[RPBE//rev-vdW-DF2] the reaction cyclo[CCHCHCHCHCH]* → CHCHCHCCHCH* on Ru(10-11) (remark: not checked against measurements): ΔE of reaction with adsorbates at infinite separation = 0.06 eV
[r²SCAN+rVV10 on r²SCAN geometries] Ru interstitial in hydrogenated amorphous silicon nitride (a-SiN:H, 20 at.% H), ensemble mean over amorphous models, lowest-energy site in each (remark: not checked against measurements; the glass is a bond-switching model): (1+/2+) thermodynamic transition level above the valence band edge = 0.84 eV, (0/1+) thermodynamic transition level above the valence band edge = 1.25 eV, acceptor ionization energy (1−/0) = 2.43 eV
[r²SCAN+rVV10//rev-vdW-DF2] N₂(a) → 2 N(a) over Rh(111) predosed with Cl to 7.0 atoms/nm², 1.01 nm² surface supercell (remark: not checked against measurements; the slab's lower magnetic state isn't used): ΔE of reaction with adsorbates at infinite separation = 1.00 eV
[LAK on r²SCAN geometries] amorphous Ga-Zn oxide (Ga:Zn = 5:1), Ga atom (bonded to 4 O; 3.76 Å from the defect) at interstitial H (charge -1; as H on metal; nearest metals Ga at 1.7 Å, Ga at 2.0 Å, Ga at 2.5 Å, Zn at 2.9 Å and Ga at 3.1 Å) (remark: such values missed their lab check; a learned potential made the glass; usually not the lowest form at this charge): ⁷¹Ga QCC (C_Q) = -14.6 MHz
[binary-encounter-Bethe (BEB) theory on Hartree-Fock orbitals with an ωB97M-V threshold] gaseous Cr(PF3), name: (trifluorophosphine)chromium (remark: not checked against measurements; Hartree-Fock's electronic state may differ from DFT's): Maxwellian EII rate coefficient at kT_e = 2 eV = 1.7e-15 m³/s, Maxwellian EII rate coefficient at kT_e = 3 eV = 6.4e-15 m³/s, Maxwellian EII rate coefficient at kT_e = 5 eV = 2.2e-14 m³/s, Maxwellian EII rate coefficient at kT_e = 10 eV = 7.6e-14 m³/s
[PBE0-D3(BJ)//ωB97X-D3(BJ)] the gas-phase dissociative ionization e⁻ + SOCl2 → SCl2⁺ + O + 2 e⁻ (remark: not checked against measurements): thermochemical threshold at 0 K = 13.68 eV
[ωB97M-V//ωB97X-D3(BJ)] the gas-phase dissociation Mo(SiH3)F5⁺ (rearranged) → Mo(SiH3)F4 + F⁺ (remark: not checked against measurements): dissociation energy D_0 = 14.23 eV
[one-shot HSE06 on r²SCAN+rVV10 orbitals and geometries] slab model of the monoclinic HfO₂ (111) surface (P21/c, free-standing, 5 cation layers), H₂O coverage of 3 per 49 Å² on each side (remark: the same calculation in r2SCAN+rVV10 missed its lab check): surface energy γ (mean of both faces, relative to the crystal and free H2O at 0 K) = 0.10 J m-2, ΔE per adsorbed H₂O with respect to the clean film (negative when adsorption is favored) = -1.270 eV
[r²SCAN with semicore states] amorphous InGaZnO4 of low density (4.75 g/cm³), O atom (bonded to 3 In at 2.00 to 2.09 Å), defect-free, quenched sample 5 (remark: such values missed their lab check; a learned potential made the glass): ¹⁷O quadrupole coupling C_Q (eQV_zz/h) = 5.05 MHz
[PBEsol on r²SCAN geometries] Ir-for-Ta substitution in amorphous Ta₄₀W₃₅Si₂₅, mean value over the sites sampled (remark: not checked against measurements; a learned potential made the glass; only 2 sites gave a value; sites were chosen for an easy hop of the host's atom): E_bind to an adjacent Ta vacancy (> 0 for attraction) = -0.06 eV, jump barrier into an adjacent tantalum vacancy = 0.99 eV, E_a(vacancy hop) − E_a(Ta self-hop), from barrier difference minus vacancy binding = 0.18 eV
[r²SCAN + Boltzmann transport with a constant mean free path] ScNi (Pm-3m), r2SCAN structure (remark: this method missed its lab check): normal Hall coefficient at 295 K (low field, negative for n-type conduction) = -0.415 ×10⁻¹⁰ m³/C
[r²SCAN on r²SCAN+rVV10 geometries] a-Si:H supercell of composition H₁₂Si₁₀₈ (hydrogen atomic fraction 10%), one Ne atom, lowest-energy interstitial site of one cell, centre 2.47 Å from the nearest pristine host atom, shortest contact with the host Ne···H 2.41 Å (remark: not checked against measurements; a learned potential made the glass; bonds of the glass change): incorporation energy relative to the isolated gas species (negative if bound) = 0.25 eV
[optB88-vdW//rev-vdW-DF2] surface reaction CCF₂_ads → CCF_ads + F_ads on single-crystal Ir(111) (remark: not checked against measurements): ΔE of reaction with adsorbates at infinite separation = 0.70 eV
[r2SCAN] purple gold (AuAl₂), DFT-r2SCAN optimised crystal structure: resistivity–mean free path product, constant-λ approximation = 10.2 ×10⁻¹⁶ Ω m²
[rev-vdW-DF2//r²SCAN+rVV10] adsorption system of B₂H₆ on hydroxylated ZrO₂(1̄11) (monoclinic phase), 4.5 bridging OH nm^-2, molecular adsorption, coverage 0.75 nm⁻² (remark: not checked against measurements; at best metastable, as a reacted form is lower in r2SCAN+rVV10): adsorption energy, defined as E(adsorbate/surface) − E(surface) − E(free adsorbate) = -0.46 eV
[HSE06 on r²SCAN geometries] indium gallium oxide (amorphous, 2 In per 1 Ga), O atom (bonded to 3 In; 2.55 Å from the defect) at interstitial H (charge -1; as H on metal; nearest metals In at 1.8 Å, In at 2.2 Å, In at 2.5 Å, In at 3.0 Å and In at 3.2 Å) (remark: such values missed their lab check; a learned potential made the glass; usually not the lowest form at this charge; includes a lasting rearrangement of the glass): ¹⁷O quadrupole coupling C_Q (eQV_zz/h) = -5.20 MHz
[scalar-relativistic MP2] isolated neutral B–Zn atom pair, lowest state found, E(AB) − E(A) − E(B) (remark: not checked against measurements): interaction energy at a separation of 0.1 Å = 10547.3 eV, interaction energy at a separation of 0.125 Å = 7330.0 eV, interaction energy at a separation of 0.15 Å = 5315.0 eV, interaction energy at a separation of 0.2 Å = 3019.2 eV, interaction energy at a separation of 0.25 Å = 1857.3 eV, interaction energy at a separation of 0.3 Å = 1223.6 eV
[rev-vdW-DF2//r²SCAN+rVV10] amorphous SiO₂ with a surface OH density of 4.1 nm⁻², reaction O-H* + SiHCl3 → O-SiCl3* + H2 (first ligand exchange), 1.45 nm² surface cell (remark: r2SCAN+rVV10 missed its lab check on barriers; one patch of a glass that a learned potential made): activation energy from the adsorbed state = 1.25 eV, E(TS) − E(separated reactants) = 0.62 eV, reverse activation barrier E_a,r with respect to the adsorbed products = 1.71 eV, overall activation energy (maximum energy increase from any state to any later state, including desorption) = 1.25 eV
[LAK on r²SCAN geometries] amorphous In-Ga oxide (In:Ga = 1:2), O atom (bonded to 1 In and 2 Ga; 3.77 Å from the defect) at interstitial H (charge +1; as a hydroxyl; nearest metals Ga at 2.4 Å, Ga at 2.5 Å, In at 2.6 Å, In at 2.9 Å and In at 3.1 Å) (remark: such values missed their lab check; a learned potential made the glass): ¹⁷O quadrupole coupling C_Q (eQV_zz/h) = 6.11 MHz
[CCSD(T)//ωB97X-D3(BJ)] gas-phase DI channel e⁻ + RuH₂Cl₂ → 2e⁻ + RuHCl₂⁺ + H (remark: not checked against measurements): thermochemical threshold at 0 K = 12.17 eV
[r²SCAN-D4/SMD//B3LYP-D4] aqueous cleavage of the Si-O bond of Si(C(CH3)3)(OH)2-OSiH3 (a cluster model of a low-k film or a silane's monolayer) by F⁻, 3 extra explicit H2O, [etchant] = 1 M, associative pathway (remark: this method missed its lab check): maximum Gibbs energy rise from the reactants or any minimum to a later transition state at 25 °C = 77.3 kJ mol⁻¹, log10 of the per-bond transition state theory rate in s⁻¹ at 25 °C in 1 M etchant = -0.8
[optB88-vdW//rev-vdW-DF2] C₂H₆ on W(110) (remark: the same calculation in rev-vdW-DF2 missed its lab check): energy of adsorption (negative = exothermic) = -0.29 eV, ΔE_form (ref. CH₄(g) and H₂(g)) = 0.42 eV
[DD-RSH-CAM] rhombohedral barium titanate, substitutional Fe impurity at the Ba site (remark: this method missed its lab check on levels): luminescence band width at 300 K for capture of a hole by the defect with charge 0 = 0.69 eV
[r2SCAN] the fcc Rh(111) / 2 atomic planes of bcc Ta(110) / fcc Rh(111) junction, listed from the bottom up, matched at 11:9:11 surface cells, strained by up to 0.4%, each crystal's close-packed rows turned from the last one's by 5° then 5°, the two leads aligned (remark: an idealized interface): net charge per unit area of the bottom Rh from Bader analysis = -6.5 e/nm², electrons lost per unit area by the Ta (Bader analysis, negative if gained) = 13.0 e/nm², Q_Bader/A of the upper Rh = -6.5 e/nm²
[CCSD(T)//ωB97X-D3(BJ)] gas-phase dissociation SiHEt2 → SiEt2 + H (remark: not checked against measurements): BDE at 0 K = 2.78 eV
[PBEsol] oxygen-doped wurtzite AlN (12.5% of the anion sites) with 4.17% compensating cation vacancies, unstrained Al₄₆N₄₂O₆ supercell: longitudinal acoustic velocity along c (open circuit) = 10.38 km/s
[PBEsol ΔSCF on r²SCAN+rVV10 geometries] (100)-oriented Si₀.₅Ge₀.₅ in the 2×1 dimer reconstruction with one chemisorbed H at every dimer atom, F atom (in CF2; bonded to C; one of 2 alike) of reacted CF2 (inserted into a surface Ge-Si bond), at a coverage of 0.82/nm² (remark: one random arrangement of the alloy; other products may be lower): BE(F 1s) relative to E_vac of the surface prior to adsorption (single-line experimental calibration) = 690.74 eV
[LAK + defect scattering theory] cubic cobalt monosilicide (P2₁3), substitutional Rh impurity at the Co site (remark: not checked against measurements; only the initial slope, as a whole at.% may add far less; may not be converged with the cell's size): dilute-limit defect resistivity per at.% = 11.1 μΩ cm per at.%
[ωB97M-V//ωB97X-D3(BJ)] gas-phase dissociation Sb(SiMe3)2⁺ → Sb(SiMe3)⁺ (rearranged) + SiMe3 (remark: not checked against measurements; a ground state's spin is unsure): dissociation energy D_0 = 3.09 eV
[RPBE//rev-vdW-DF2] Al(N(CH3)2)Cp adsorbed on Al/Sc-terminated Al3Sc(111) (remark: the same calculation in rev-vdW-DF2 missed its lab check): E_f (vs. Al(s), CH₄(g), NH₃(g), H₂(g)) = 8.26 eV
[PBEsol] NiSi2 (Fm-3m), Li on Ni's site (remark: not checked against measurements): V_rel = 4.1 Å³, biaxial strain coefficient of the formation energy, (001) plane, tensile strain positive = -23 meV/%, dE_f/dε (uniaxial stress ∥ [100], tensile ε > 0) = -7 meV/%
[TASK on r²SCAN geometries] W-doped β-Ga₂O₃ (C2/m, 2.5% of Ga sites substituted, 9.5×10²⁰ cm⁻³), periodic supercell, dopant charge state q = 0, site next to 6 O, undoped r2SCAN cell parameters, SOC not included (remark: not checked against measurements): shift of the valence band maximum on doping, referenced to the host atomic cores = -0.020 eV, spectral weight retained by the valence band edge = 99 %, W character of the VBM = 0.1 %, spin splitting at the top of the valence band (E_minority − E_majority) = 0.010 eV, E_C(doped) − E_C(undoped) with the host cores aligned = 0.071 eV, spectral weight P_Km(k) of the conduction band edge state = 94 %